Simulation summary

With PBE, we obtain for a neutral missing O atom (v_O) (site 5 of 6) in ordered Hf0.25Zr0.75O2 in Pmm2 (supercell size: 24 atoms) a calculated widest gap near the Fermi level of 2.527 eV and a calculated gap between filled and empty levels of 1.038 eV.

Calculations on Ge2Si in C2/m with HSEsol yield a calculated widest gap near the Fermi level of 0.852 eV and a calculated gap between filled and empty levels of 0.852 eV.